Within r2SCAN, ζ-Ti4N3 is found to have an ε_1 at 633 nm of -7.2 and an absorptive part ε_2 of the complex permittivity for 633 nm light of 15.